Relaxed structures from a DFT study of these cases:
- bis(ethylcyclopentadienyl)ruthenium adsorbed on a full inhibitor layer of butanethiol (bound by BuSH + OH* → C4H9S* + H2O; 3.8 per nm²) on a disordered RuO2 layer on Ru(0001), with 3.8 OH per nm² (a model of ruthenium's native oxide)
- the reaction [C4H9S]* + Ru(EtCp)2 → EtCp* + [C4H9S]Ru(EtCp) (Ru(EtCp)2 = bis(ethylcyclopentadienyl)ruthenium) at a full inhibitor layer of butanethiol (bound by BuSH + OH* → C4H9S* + H2O; 3.8 per nm²) on a disordered RuO2 layer on Ru(0001), with 3.8 OH per nm² (a model of ruthenium's native oxide)
- bis(ethylcyclopentadienyl)ruthenium adsorbed on a full inhibitor layer of butanethiol (bound by BuSH + OH* → C4H9S* + H2O; 3.8 per nm²), less one molecule per cell, on a disordered RuO2 layer on Ru(0001), with 3.8 OH per nm² (a model of ruthenium's native oxide)
- the reaction Ru(EtCp)2 → C14H17Ru* + H* (by C-H scission; Ru(EtCp)2 = bis(ethylcyclopentadienyl)ruthenium) at a full inhibitor layer of butanethiol (bound by BuSH + OH* → C4H9S* + H2O; 3.8 per nm²), less one molecule per cell, on a disordered RuO2 layer on Ru(0001), with 3.8 OH per nm² (a model of ruthenium's native oxide)
- the reaction [C4H9S]* + Ru(EtCp)2 → EtCp* + [C4H9S]Ru(EtCp) (Ru(EtCp)2 = bis(ethylcyclopentadienyl)ruthenium) at a full inhibitor layer of butanethiol (bound by BuSH + OH* → C4H9S* + H2O; 3.8 per nm²), less one molecule per cell, on a disordered RuO2 layer on Ru(0001), with 3.8 OH per nm² (a model of ruthenium's native oxide)
- the reaction O-H* + Ru(EtCp)2 → O-Ru(EtCp)* + EtCpH (Ru(EtCp)2 = bis(ethylcyclopentadienyl)ruthenium) at a full inhibitor layer of butanethiol (bound by BuSH + OH* → C4H9S* + H2O; 3.8 per nm²), less one molecule per cell, on a disordered RuO2 layer on Ru(0001), with 3.8 OH per nm² (a model of ruthenium's native oxide)

They can include metastable forms and reference structures, such as a clean host or a free molecule. Learned potentials proposed many of the starting structures, and made any amorphous part.

A slab (C38H72O29Ru92S6, net moment 1.8 μB), relaxed in r2SCAN+rVV10 with the first 25 atoms held:
237
Lattice="13.485 0 0 -6.7425 11.6784 0 0 0 32.5" pbc="T T F"
Ru 1.348 0.779 6
Ru 4.045 0.779 6
Ru 6.742 0.779 6
Ru 9.439 0.779 6
Ru 12.136 0.779 6
Ru 0 3.114 6
Ru 2.697 3.114 6
Ru 5.394 3.114 6
Ru 8.091 3.114 6
Ru 10.788 3.114 6
Ru -1.349 5.45 6
Ru 1.348 5.45 6
Ru 4.045 5.45 6
Ru 6.742 5.45 6
Ru 9.439 5.45 6
Ru -2.697 7.786 6
Ru 0 7.786 6
Ru 2.697 7.786 6
Ru 5.394 7.786 6
Ru 8.091 7.786 6
Ru -4.046 10.121 6
Ru -1.349 10.121 6
Ru 1.348 10.121 6
Ru 4.045 10.121 6
Ru 6.742 10.121 6
Ru 5.387 1.558 8.035
Ru 1.344 3.902 8.031
Ru 6.739 3.871 8.038
Ru 9.423 3.87 8.023
Ru -2.672 6.23 8.008
Ru -0.014 6.245 8.031
Ru 5.39 6.231 8.049
Ru 8.083 6.252 8.023
Ru -4.046 8.551 8.039
Ru -1.343 8.571 8.045
Ru 1.356 8.568 8.035
Ru 6.745 8.56 8.023
Ru -5.371 10.92 8.042
Ru -2.708 10.891 8.042
Ru 0.007 1.539 8.061
Ru 8.091 1.537 8.081
Ru 10.776 1.53 8.091
Ru 2.682 1.562 8.079
Ru -1.362 3.893 8.053
Ru 4.042 3.899 8.06
Ru 2.724 6.24 8.056
Ru 4.07 8.593 8.085
Ru -0.011 10.899 8.072
Ru 2.712 10.887 8.098
Ru 5.387 10.911 8.064
Ru 6.769 5.403 10.048
Ru 9.434 5.434 9.982
Ru 1.341 5.522 10.04
Ru 6.828 10.205 10.041
Ru 6.662 0.763 10.141
Ru 8.112 3.043 10.122
Ru 5.374 3.092 10.11
Ru 10.74 3.09 10.079
Ru -0.024 3.173 10.064
Ru 2.601 3.159 10.145
Ru -2.695 7.729 10.073
Ru -0.012 7.793 10.113
Ru 2.762 7.793 10.122
Ru 8.158 7.783 10.141
Ru 1.241 10.024 10.144
Ru -3.984 10.055 10.113
Ru 1.314 0.827 10.189
Ru 12.171 0.837 10.174
Ru 4.042 0.872 10.157
Ru 9.404 0.852 10.247
Ru -1.298 5.45 10.174
Ru 4.086 5.475 10.153
Ru 5.413 7.711 10.169
Ru -1.318 10.118 10.165
Ru 4.244 10.073 10.288
O 2.576 10.728 11.408
O -0.649 4.23 11.716
O -2.762 9.811 11.839
O 8.769 2.121 11.873
O 9.461 5.116 11.859
O 6.791 5.12 11.981
O 1.212 5.958 12.042
O 6.492 0.605 12.099
O 12.092 1.168 12.126
O 4.04 1.367 12.052
O 2.229 3.409 12.106
O 5.542 7.512 12.144
O 2.946 7.933 12.1
O 1.348 0.999 12.237
O 8.409 7.615 12.202
Ru 6.826 8.955 12.23
O 5.096 10.014 12.204
Ru 4.119 3.309 12.35
O 4.121 5.33 12.349
Ru 6.559 11.393 12.413
Ru -3.867 11.511 12.363
Ru -0.269 7.368 12.622
Ru -3.011 7.93 12.623
Ru -2.2 5.387 12.661
Ru 1.64 9.308 12.652
Ru -0.866 10.45 12.8
Ru 7.007 2.347 12.892
O -5.351 10.237 12.892
O 10.858 3.494 13.06
Ru 0.828 4.411 13.182
Ru 8.186 5.786 13.153
Ru 5.758 6.076 13.378
Ru 2.639 6.395 13.373
O -1.417 8.598 13.519
O 5.448 3.184 13.617
O -0.606 5.732 13.743
O 8.075 3.931 13.789
O -3.426 6.392 13.802
O 1.212 7.776 13.834
O 0.671 10.426 13.801
Ru 9.39 2.47 13.928
O 10.29 0.797 14.023
Ru 11.819 1.999 13.979
O -0.056 2.98 14.01
S -2.504 11.37 14.291
H 4.499 10.3 14.407
O 7.201 6.561 14.577
H -3.646 9.281 14.603
S 13.045 0.113 14.786
S 4.339 7.268 14.797
S 7.508 1.428 14.932
S 2.342 4.631 14.889
H -2.197 4.965 15.209
C -3.128 9.973 15.279
C 5.109 10.508 15.286
H 2.425 10.832 15.349
H 5.721 9.623 15.477
H -2.26 9.448 15.683
H 6.962 3.601 15.788
H -0.201 6.223 15.816
S 10.636 2.764 15.903
H -4.815 11.131 15.946
H 4.865 2.337 16.129
C -2.537 4.537 16.147
H 8.86 5.042 16.057
H 8.141 8.694 16.085
H 2.8 9.288 16.07
C 6.995 2.599 16.221
H 1.228 7.13 16.207
C 2.798 10.365 16.262
C 1.444 4.994 16.443
H 4.283 5.449 16.394
C 4.611 6.491 16.433
C -4.095 10.419 16.361
C 0.629 6.271 16.523
H 5.701 6.494 16.53
C 4.223 10.866 16.482
H 10.928 0.271 16.621
H 0.815 4.107 16.585
H -3.583 6.341 16.558
C 9.727 5.267 16.686
C 5.675 2.199 16.852
H -1.7 4.576 16.851
C -4.846 9.21 16.915
H 7.804 2.568 16.96
H 5.69 1.132 17.108
H 0.824 10.449 17.136
H 2.211 4.967 17.224
H -3.55 10.939 17.158
H -0.699 1.601 17.328
H -1.725 7.489 17.349
H -4.126 8.494 17.327
H 2.899 7.373 17.415
H 4.648 10.463 17.408
C 1.855 10.686 17.409
C 3.973 7.254 17.584
H 4.39 8.265 17.621
H 6.944 10.368 17.609
H 8.634 0.075 17.656
H -0.388 8.587 17.683
H 5.438 4.085 17.85
C 0.101 6.491 17.939
H 7.305 5.381 17.99
C -0.87 7.662 18.008
C 7.616 9.588 17.976
H 3.254 2.854 18.064
C 5.414 3.021 18.108
C 9.418 4.964 18.145
C -0.276 1.972 18.25
H 9.32 3.881 18.289
H -0.39 5.578 18.294
H 7.006 8.727 18.263
H 2.105 10.124 18.315
H 1.543 0.7 18.503
H 8.262 6.75 18.549
C 8.153 5.665 18.617
H 0.942 6.656 18.623
C 4.084 2.682 18.754
H 6.233 2.865 18.82
H 10.267 5.279 18.764
C 0.913 1.493 18.874
H -1.714 3.568 18.877
H 3.766 5.551 18.882
C 4.198 6.557 18.923
H -5.394 9.975 18.881
H 4.046 1.629 19.046
H -1.249 7.817 19.021
C -0.801 3.025 19.064
H 5.273 6.42 19.087
H 10.132 0.031 19.516
H 3.902 3.281 19.648
H 5.521 10.058 19.642
H 7.907 5.413 19.651
H 2.515 7.463 19.953
C 1.12 2.25 20.067
C 3.591 7.327 20.089
Ru 12.71 1.192 20.226
C 0.068 3.212 20.19
H 4.034 8.32 20.185
C 10.876 0.013 20.296
C 5.26 10.816 20.364
H -1.774 5.349 20.541
H 1.941 2.13 20.759
H 0.648 5.086 20.987
H 3.743 6.802 21.034
C -0.034 4.265 21.248
C 10.926 0.873 21.435
C -1.437 4.824 21.436
C 5.999 11.136 21.545
H -2.149 4.02 21.639
H 10.214 1.649 21.675
H 6.905 10.648 21.869
C 12.079 0.538 22.216
H 0.338 3.855 22.192
H -1.469 5.533 22.265
H 1.04 1.565 23.052
C 12.455 1.157 23.526
H 12.12 2.2 23.527
C 0.458 1.089 23.843
H 0.798 0.056 23.929
H 11.892 0.658 24.324
H 0.679 1.589 24.787

A slab (C38H72O29Ru92S6, net moment 2.7 μB), relaxed in r2SCAN+rVV10 with the first 25 atoms held:
237
Lattice="13.485 0 0 -6.7425 11.6784 0 0 0 32.5" pbc="T T F"
Ru 1.348 0.779 6
Ru 4.045 0.779 6
Ru 6.742 0.779 6
Ru 9.439 0.779 6
Ru 12.136 0.779 6
Ru 0 3.114 6
Ru 2.697 3.114 6
Ru 5.394 3.114 6
Ru 8.091 3.114 6
Ru 10.788 3.114 6
Ru -1.349 5.45 6
Ru 1.348 5.45 6
Ru 4.045 5.45 6
Ru 6.742 5.45 6
Ru 9.439 5.45 6
Ru -2.697 7.786 6
Ru 0 7.786 6
Ru 2.697 7.786 6
Ru 5.394 7.786 6
Ru 8.091 7.786 6
Ru -4.046 10.121 6
Ru -1.349 10.121 6
Ru 1.348 10.121 6
Ru 4.045 10.121 6
Ru 6.742 10.121 6
Ru 5.387 1.559 8.041
Ru 1.347 3.899 8.029
Ru 6.739 3.868 8.027
Ru 9.42 3.871 8.023
Ru -2.67 6.231 8.006
Ru -0.014 6.245 8.034
Ru 2.721 6.239 8.05
Ru 5.389 6.237 8.043
Ru 8.087 6.254 8.015
Ru -4.045 8.554 8.04
Ru -1.34 8.571 8.047
Ru 1.355 8.568 8.038
Ru 6.741 8.561 8.026
Ru -5.371 10.92 8.041
Ru -2.706 10.892 8.044
Ru 0.004 1.54 8.064
Ru 8.095 1.534 8.081
Ru 10.776 1.529 8.092
Ru 2.68 1.565 8.077
Ru -1.361 3.893 8.051
Ru 4.042 3.901 8.066
Ru 4.075 8.589 8.089
Ru -0.011 10.898 8.075
Ru 2.713 10.887 8.099
Ru 5.388 10.912 8.066
Ru 6.776 5.401 10.02
Ru 9.444 5.439 9.976
Ru 1.341 5.516 10.039
Ru 6.83 10.216 10.048
Ru 6.667 0.76 10.143
Ru 4.037 0.869 10.144
Ru 8.102 3.025 10.134
Ru 5.4 3.089 10.116
Ru 10.739 3.091 10.071
Ru -0.026 3.172 10.068
Ru 4.085 5.472 10.139
Ru -2.696 7.733 10.073
Ru -0.016 7.791 10.121
Ru 2.766 7.784 10.119
Ru 8.162 7.782 10.133
Ru 1.244 10.023 10.148
Ru -3.982 10.058 10.114
Ru 1.311 0.827 10.179
Ru 12.169 0.833 10.19
Ru 2.609 3.169 10.153
Ru -1.3 5.448 10.171
Ru 5.415 7.698 10.194
Ru -1.319 10.111 10.165
Ru 9.404 0.852 10.255
Ru 4.244 10.061 10.289
O 2.586 10.722 11.408
O -0.69 4.219 11.72
O -2.778 9.845 11.849
O 8.746 2.145 11.903
O 6.858 5.064 11.938
O 9.504 5.124 11.853
O 4.03 1.348 12.047
O 1.182 5.936 12.033
O 6.475 0.656 12.089
O 2.263 3.357 12.11
O 2.954 7.892 12.094
O 1.307 0.987 12.226
O 12.008 1.139 12.151
O 5.601 7.461 12.176
O 8.426 7.63 12.185
Ru 6.822 8.946 12.227
O 5.076 9.976 12.21
O 4.094 5.29 12.289
Ru 4.167 3.259 12.386
Ru 6.512 11.381 12.416
Ru -3.898 11.523 12.373
Ru -0.276 7.368 12.648
Ru -2.997 7.962 12.627
Ru 1.659 9.281 12.648
Ru -2.187 5.413 12.679
Ru 6.944 2.508 12.831
Ru -0.837 10.496 12.823
O -5.383 10.24 12.903
Ru 8.203 5.801 13.13
O 10.863 3.567 13.202
Ru 0.822 4.384 13.173
Ru 5.744 5.918 13.336
Ru 2.628 6.346 13.344
O -1.413 8.635 13.532
O 5.501 3.612 13.639
O 8.089 3.957 13.786
O -0.588 5.715 13.772
O -3.428 6.43 13.8
O 1.227 7.754 13.835
O 0.706 10.408 13.796
Ru 11.787 2.013 14.017
Ru 9.393 2.508 13.993
O -0.037 2.912 13.986
O 10.242 0.826 14.188
S -2.473 11.462 14.267
O 7.189 6.545 14.509
H 4.324 10.437 14.54
S 4.343 7.168 14.735
S 13.022 0.099 14.763
S 7.394 1.464 14.815
S 2.367 4.555 14.845
H -3.652 9.445 14.901
H -2.168 5.013 15.339
H 5.656 9.577 15.31
C 5.096 10.515 15.306
C -3.106 10.224 15.445
H 5.607 2.609 15.849
H -0.044 6.28 15.846
H -4.794 11.47 15.839
H -2.238 9.763 15.922
S 10.651 2.784 15.968
H 8.878 5.1 15.965
C 6.657 2.485 16.129
H 7.126 3.472 16.133
H 2.444 10.562 16.123
C -2.554 4.562 16.249
H 1.479 7.055 16.151
C 1.498 4.911 16.413
H 4.581 5.4 16.364
C 4.443 6.483 16.425
C -4.026 10.952 16.418
H 0.781 4.087 16.51
C 0.819 6.262 16.514
H 3.216 9.081 16.649
C 9.656 5.253 16.718
H -3.638 6.334 16.729
H 6.529 6.924 16.693
C 4.496 10.827 16.672
H 11.1 0.229 16.781
H 3.293 0.047 16.941
H 3.486 6.686 16.914
H -5.117 9.16 16.917
C 3.139 10.153 16.866
H -1.761 4.603 17.004
H 5.455 8.24 17.137
H 2.251 4.772 17.196
C 5.579 7.153 17.185
H 6.409 0.724 17.331
H 0.131 1.138 17.319
H -1.499 7.481 17.421
C -4.689 10.026 17.438
C 6.785 1.747 17.453
H -0.159 8.621 17.478
H 5.196 10.531 17.463
H 7.841 1.657 17.73
C 0.382 6.574 17.941
H -5.529 10.56 17.899
C -0.589 7.742 17.968
H 9.104 3.709 18.12
C 9.165 4.804 18.092
H -2.854 9.069 18.097
C 0.316 1.781 18.168
H 4.963 2.556 18.249
H 8.14 5.163 18.232
C 2.595 10.36 18.273
H -0.085 5.69 18.392
H 1.576 9.981 18.374
H 11.799 2.711 18.534
C -3.722 9.571 18.522
H 2.584 11.423 18.532
H 2.484 1.431 18.62
C 6.007 2.438 18.567
C 5.621 6.728 18.648
H 1.263 6.796 18.556
H 6.401 3.449 18.712
H 5.74 5.641 18.712
C -0.642 2.633 18.802
C 1.561 1.944 18.852
H 7.715 7.182 18.949
H -0.873 8.021 18.985
H 3.213 9.849 19.018
H -2.418 4.952 19.143
H 4.66 6.956 19.124
H -3.361 10.43 19.096
C 10.037 5.305 19.237
H -3.416 6.398 19.249
H -4.19 8.876 19.223
H 3.679 4.308 19.279
C 6.748 7.422 19.397
H 6.631 8.506 19.351
H 5.375 10.393 19.748
H 5.633 0.669 19.765
C 6.065 1.667 19.878
C 1.386 2.897 19.91
C 0.017 3.323 19.868
H 2.535 5.428 20.018
H 7.099 1.541 20.211
C 3.208 4.594 20.223
H 9.662 4.968 20.205
Ru 0.077 1.195 20.261
H 6.782 7.133 20.449
H -0.437 4.033 20.545
H -5.537 10.197 20.537
C 5.84 10.949 20.548
H 5.519 2.18 20.672
C 2.446 3.413 20.827
H 3.994 4.947 20.895
C 7.202 10.848 20.967
H 3.256 0.337 21.11
H 3.147 2.607 21.059
H 10.912 0.567 21.286
C 11.942 0.253 21.363
H 1.989 3.713 21.774
H -3.555 10.439 21.894
C 0.675 0.087 22.046
C -3.551 11.515 22.079
C 12.915 0.756 22.283
H 4.092 0.072 22.648
C 1.939 0.276 22.826
H -0.738 1.521 23.028
H 2.022 1.33 23.109
H -4.879 11.394 23.766

A slab (C24H54O29Ru91S6, net moment 1.2 μB), relaxed in r2SCAN+rVV10 with the first 25 atoms held:
204
Lattice="13.485 0 0 -6.7425 11.6784 0 0 0 30" pbc="T T F"
Ru 1.348 0.779 6
Ru 4.045 0.779 6
Ru 6.742 0.779 6
Ru 9.439 0.779 6
Ru 12.136 0.779 6
Ru 0 3.114 6
Ru 2.697 3.114 6
Ru 5.394 3.114 6
Ru 8.091 3.114 6
Ru 10.788 3.114 6
Ru -1.349 5.45 6
Ru 1.348 5.45 6
Ru 4.045 5.45 6
Ru 6.742 5.45 6
Ru 9.439 5.45 6
Ru -2.697 7.786 6
Ru 0 7.786 6
Ru 2.697 7.786 6
Ru 5.394 7.786 6
Ru 8.091 7.786 6
Ru -4.046 10.121 6
Ru -1.349 10.121 6
Ru 1.348 10.121 6
Ru 4.045 10.121 6
Ru 6.742 10.121 6
Ru 5.386 1.56 8.035
Ru 1.341 3.902 8.029
Ru 6.737 3.876 8.041
Ru 9.428 3.871 8.026
Ru -2.672 6.227 8.011
Ru -0.018 6.245 8.032
Ru 8.084 6.249 8.028
Ru -4.046 8.549 8.04
Ru -1.345 8.571 8.043
Ru 1.355 8.568 8.031
Ru 6.746 8.558 8.019
Ru -5.371 10.919 8.038
Ru -2.709 10.893 8.039
Ru 0.007 1.54 8.059
Ru 8.091 1.535 8.082
Ru 10.771 1.531 8.097
Ru 2.681 1.563 8.075
Ru -1.364 3.894 8.057
Ru 4.041 3.9 8.061
Ru 2.724 6.239 8.055
Ru 5.391 6.23 8.052
Ru 4.07 8.595 8.084
Ru -0.013 10.902 8.069
Ru 2.714 10.89 8.098
Ru 5.384 10.909 8.065
Ru 9.433 5.428 9.992
Ru 1.337 5.523 10.036
Ru 6.831 10.189 10.034
Ru 6.654 0.762 10.142
Ru 4.042 0.876 10.149
Ru 5.376 3.094 10.112
Ru 8.106 3.053 10.109
Ru 10.741 3.088 10.096
Ru -0.019 3.168 10.063
Ru 2.598 3.162 10.139
Ru 6.764 5.404 10.055
Ru -2.695 7.724 10.074
Ru -0.016 7.799 10.106
Ru 2.762 7.797 10.115
Ru 8.159 7.78 10.145
Ru -3.978 10.045 10.112
Ru 1.241 10.028 10.134
Ru 1.32 0.823 10.183
Ru 12.174 0.838 10.164
Ru -1.302 5.451 10.196
Ru 4.084 5.476 10.155
Ru 5.411 7.716 10.168
Ru -1.319 10.124 10.154
Ru 9.396 0.854 10.258
Ru 4.246 10.079 10.293
O 2.568 10.727 11.405
O -0.642 4.218 11.72
O 8.671 2.124 11.879
O 9.434 5.087 11.87
O -2.799 9.783 11.851
O 4.025 1.383 12.041
O 6.766 5.111 11.997
O 1.195 5.967 12.032
O 6.457 0.603 12.1
O 12.214 1.208 12.106
O 2.225 3.429 12.106
O 5.532 7.521 12.14
O 2.934 7.944 12.089
O 1.383 0.988 12.228
O 8.415 7.599 12.202
Ru 6.838 8.946 12.227
O 5.116 10.024 12.214
Ru 4.11 3.323 12.359
O 4.106 5.341 12.368
Ru 6.592 11.382 12.407
Ru -3.833 11.512 12.371
Ru -0.304 7.346 12.602
Ru -3.017 7.892 12.627
Ru 1.609 9.306 12.63
Ru -2.22 5.319 12.686
Ru -0.899 10.446 12.803
Ru 6.957 2.351 12.925
O 10.804 3.375 12.944
O -5.332 10.225 12.888
Ru 0.831 4.426 13.183
Ru 8.166 5.769 13.165
Ru 5.75 6.102 13.386
Ru 2.618 6.414 13.367
O -1.432 8.583 13.519
O 5.385 3.142 13.663
O 10.333 0.86 13.754
O 8.023 3.942 13.842
O -0.631 5.716 13.762
O -3.436 6.351 13.814
O 1.174 7.782 13.811
O 0.649 10.409 13.79
Ru 9.289 2.421 13.886
Ru 11.875 1.999 13.959
O -0.081 3.05 14.02
S -2.52 11.357 14.319
H -3.809 9.351 14.523
O 7.202 6.6 14.571
H 4.225 10.71 14.743
S 13.079 0.122 14.76
S 4.313 7.269 14.809
S 7.466 1.327 14.899
S 2.221 4.772 14.981
C -3.204 9.937 15.226
H 5.524 9.635 15.278
C 5.102 10.635 15.391
H -2.36 9.323 15.532
H -1.991 4.882 15.606
H 9.741 4.923 15.767
S 10.562 2.674 15.857
H -0.798 7.311 15.928
H 1.705 7.416 15.933
H 5.778 2.532 16.035
H 0.092 5.121 15.954
H 7.837 8.938 16.042
H -4.722 11.188 16.109
C 6.843 2.39 16.239
H 7.338 3.363 16.196
C 10.653 4.475 16.168
H 4.837 5.357 16.186
H 0.308 9.505 16.196
C 1.087 5.373 16.319
H -3.61 7.542 16.278
C 4.514 6.38 16.398
C -4.076 10.355 16.399
H 2.631 10.961 16.599
C 1.157 6.859 16.695
H 6.495 7.073 16.849
C -0.22 7.504 16.839
C -4.938 9.173 16.844
C 4.762 10.951 16.845
H 3.537 6.333 16.876
H 11.544 0.355 17.005
H 3.27 9.393 17.037
C -0.105 9.004 17.076
H 1.313 4.722 17.166
C -4.123 7.925 17.164
C 3.371 10.465 17.24
H -3.441 10.703 17.222
C 5.501 7.1 17.303
H -1.077 9.453 17.299
H 5.217 8.154 17.392
H 6.614 0.662 17.498
H 8.722 7.12 17.527
H 5.522 10.517 17.506
C 7.067 1.659 17.556
H 1.704 6.981 17.636
H 8.141 1.498 17.708
C -2.714 4.74 17.662
H -0.759 7.032 17.668
H 7.953 9.468 17.715
H -2.522 5.81 17.786
H -3.37 8.132 17.932
H 0.552 9.215 17.924
H 8.656 4.851 17.969
H -1.842 4.215 18.071
H 9.345 3.288 18.357
C 9.519 4.365 18.442
H 5.408 2.545 18.599
H 5.82 5.415 18.606
C 6.486 2.412 18.747
C 5.521 6.465 18.692
C 3.08 10.757 18.706
H 6.919 3.416 18.785
H 9.949 0.145 18.917
H 2.062 10.484 18.985
H 4.501 6.459 19.095
H 7.481 7.162 19.316
H 3.767 10.211 19.359
C 6.446 7.191 19.66
H 6.16 8.242 19.756
C 9.595 4.762 19.908
H 9.743 5.84 20.015
H 6.313 0.688 20.051
C 6.751 1.69 20.061
H 7.824 1.578 20.232
H 10.429 4.262 20.407
H 8.68 4.498 20.443
H 6.413 6.743 20.654
H 6.33 2.231 20.911

A slab (C38H72O29Ru92S6, net moment 0.5 μB), relaxed in r2SCAN+rVV10 with the first 25 atoms held:
237
Lattice="13.485 0 0 -6.7425 11.6784 0 0 0 32.5" pbc="T T F"
Ru 1.348 0.779 6
Ru 4.045 0.779 6
Ru 6.742 0.779 6
Ru 9.439 0.779 6
Ru 12.136 0.779 6
Ru 0 3.114 6
Ru 2.697 3.114 6
Ru 5.394 3.114 6
Ru 8.091 3.114 6
Ru 10.788 3.114 6
Ru -1.349 5.45 6
Ru 1.348 5.45 6
Ru 4.045 5.45 6
Ru 6.742 5.45 6
Ru 9.439 5.45 6
Ru -2.697 7.786 6
Ru 0 7.786 6
Ru 2.697 7.786 6
Ru 5.394 7.786 6
Ru 8.091 7.786 6
Ru -4.046 10.121 6
Ru -1.349 10.121 6
Ru 1.348 10.121 6
Ru 4.045 10.121 6
Ru 6.742 10.121 6
Ru 5.386 1.561 8.036
Ru 1.341 3.901 8.028
Ru 6.737 3.875 8.042
Ru 9.427 3.871 8.026
Ru -2.672 6.226 8.014
Ru -0.019 6.244 8.032
Ru 8.084 6.249 8.029
Ru -4.046 8.549 8.041
Ru -1.346 8.571 8.043
Ru 1.354 8.569 8.031
Ru 6.746 8.558 8.02
Ru -5.37 10.919 8.039
Ru -2.709 10.893 8.04
Ru 0.007 1.539 8.059
Ru 8.091 1.536 8.083
Ru 10.772 1.531 8.096
Ru 2.682 1.563 8.075
Ru -1.363 3.895 8.056
Ru 4.042 3.899 8.06
Ru 2.723 6.239 8.053
Ru 5.391 6.231 8.051
Ru 4.069 8.595 8.082
Ru -0.013 10.902 8.07
Ru 2.713 10.891 8.099
Ru 5.385 10.909 8.064
Ru 9.431 5.428 9.995
Ru 1.335 5.521 10.034
Ru 6.83 10.188 10.032
Ru 6.656 0.763 10.143
Ru 5.375 3.095 10.114
Ru 8.107 3.054 10.111
Ru 10.741 3.09 10.093
Ru -0.019 3.168 10.062
Ru 2.597 3.16 10.14
Ru 6.764 5.405 10.056
Ru -2.696 7.723 10.076
Ru -0.015 7.798 10.104
Ru 2.761 7.797 10.111
Ru 8.159 7.78 10.146
Ru -3.979 10.046 10.111
Ru 1.24 10.028 10.135
Ru 1.321 0.822 10.182
Ru 12.172 0.839 10.163
Ru 4.043 0.875 10.151
Ru -1.303 5.452 10.2
Ru 4.083 5.476 10.152
Ru 5.41 7.717 10.166
Ru -1.319 10.123 10.155
Ru 9.397 0.857 10.261
Ru 4.246 10.08 10.29
O 2.57 10.729 11.404
O -0.654 4.202 11.722
O -2.792 9.775 11.847
O 8.678 2.135 11.885
O 9.424 5.092 11.876
O 4.028 1.38 12.047
O 6.765 5.121 11.999
O 1.187 5.954 12.027
O 6.466 0.601 12.103
O 12.214 1.21 12.104
O 2.218 3.422 12.108
O 5.527 7.525 12.139
O 2.928 7.944 12.082
O 1.385 0.983 12.228
O 8.415 7.6 12.205
Ru 6.838 8.946 12.226
O 5.116 10.024 12.211
Ru 4.103 3.32 12.356
O 4.103 5.339 12.355
Ru 6.592 11.381 12.407
Ru -3.829 11.507 12.37
Ru -0.308 7.337 12.597
Ru -3.017 7.89 12.635
Ru 1.61 9.311 12.629
Ru -2.229 5.314 12.69
Ru -0.892 10.439 12.8
Ru 6.962 2.349 12.923
O -5.33 10.225 12.886
O 10.8 3.385 12.993
Ru 0.818 4.409 13.184
Ru 8.159 5.777 13.176
Ru 5.738 6.103 13.382
Ru 2.615 6.412 13.354
O -1.426 8.577 13.52
O 5.392 3.169 13.65
O 10.313 0.865 13.756
O -0.633 5.709 13.757
O -3.44 6.346 13.828
O 1.173 7.779 13.799
O 0.656 10.417 13.793
Ru 9.278 2.441 13.91
O 8.02 3.955 13.851
Ru 11.873 1.969 13.969
O -0.081 3.031 14.036
S -2.504 11.34 14.307
H -3.786 9.323 14.482
O 7.183 6.606 14.576
H 4.19 10.707 14.719
S 13.059 0.086 14.754
S 4.292 7.269 14.803
S 7.431 1.359 14.921
S 2.223 4.789 14.971
C -3.216 9.926 15.203
H 5.462 9.618 15.278
H -2.491 4.909 15.368
C 5.056 10.625 15.38
H -2.388 9.319 15.566
H 7.683 9.156 15.793
S 10.586 2.589 15.886
H 0.096 5.218 15.863
H 1.622 7.483 15.893
H 5.712 2.547 16.022
H 7.214 3.487 16.019
H -0.843 7.311 16.041
H -4.659 11.315 16.002
C 6.792 2.493 16.19
H 5.163 5.529 16.223
C -2.489 4.314 16.28
C 1.08 5.418 16.283
H -3.958 7.587 16.266
C -4.14 10.405 16.309
C 4.541 6.41 16.408
H 0.21 9.527 16.454
H 2.618 11.324 16.469
H 3.244 2.822 16.675
H -1.463 4.264 16.657
C 1.158 6.893 16.684
C -5.165 9.337 16.667
H 0.58 2.447 16.825
H 3.583 6.069 16.797
C 4.699 10.957 16.829
C -0.237 7.464 16.943
H 6.085 7.815 16.905
H 2.962 9.667 16.904
H 11.653 0.334 17.032
H 9.058 4.963 16.961
H 1.247 4.749 17.133
C -4.525 8.027 17.09
C 3.227 10.705 17.139
H -3.538 10.665 17.184
C 10.087 4.912 17.336
C -0.19 8.946 17.291
C 1.324 1.972 17.449
C 2.737 2.162 17.364
H 8.216 7.284 17.383
C 5.209 7.366 17.381
H -3.072 5.948 17.465
H -1.185 9.334 17.528
H 7.669 9.728 17.458
H 5.336 10.382 17.51
C 7.112 1.947 17.572
H 1.774 7.019 17.582
H 4.516 8.183 17.609
H 6.623 0.974 17.705
H 8.188 1.762 17.659
H -0.722 6.9 17.751
H -3.841 8.175 17.935
H 0.448 9.123 18.162
C 3.352 1.31 18.331
H 6.367 5.901 18.436
C 1.074 0.999 18.466
H 4.414 1.218 18.507
H 5.611 3.165 18.53
H 7.221 3.854 18.528
H 9.652 3.236 18.631
C 2.903 11.022 18.592
C 6.671 2.917 18.661
C 10.143 4.212 18.688
C 5.625 6.671 18.673
H 9.937 0.371 18.835
H 0.105 0.625 18.764
H 1.837 10.921 18.805
H -2.294 4.004 18.931
C 2.327 0.581 19.018
H 2.417 5.616 19.125
H 4.764 6.143 19.098
H 7.079 8.149 19.312
H 3.447 10.359 19.272
Ru 2.068 2.713 19.374
H 8.492 5.337 19.545
H -4.366 10.207 19.538
C 6.192 7.643 19.699
H -0.021 4.713 19.834
C 2.214 4.84 19.848
C 9.518 5.054 19.793
H -3.405 5.981 19.937
H 5.457 8.411 19.955
H -2.063 10.998 19.993
C -4.225 11.177 20.035
C 6.909 2.373 20.062
H 6.332 1.461 20.231
H 7.964 2.129 20.213
C 0.921 4.362 20.229
H -1.196 2.095 20.256
H 4.262 4.246 20.542
C 3.191 4.12 20.602
H 6.475 7.132 20.622
H 9.493 4.522 20.746
C -2.861 11.199 20.711
H 6.622 3.096 20.829
H -5.022 11.247 20.783
H -1.748 3.523 21.132
H 4.074 0.498 21.159
C 1.089 3.341 21.223
C -1.314 2.529 21.251
C 2.497 3.201 21.447
H -2.798 10.443 21.494
H 11.457 1.922 21.81
C 0.024 2.601 21.972
H 2.949 2.51 22.143
H 0.39 1.593 22.189
H -0.117 3.087 22.946
